DFT results

| crystal | space group | system | theory | result |
|---|---|---|---|---|
| NaGeSbO$_5$ | No. 15 | - | r²SCAN+rVV10 | ΔE$_f$ -1.9 eV atom⁻¹ |
| CdSnGeAsP | P1 | (011) surface | r²SCAN+rVV10 | specific surface energy 0.8 J m-2 |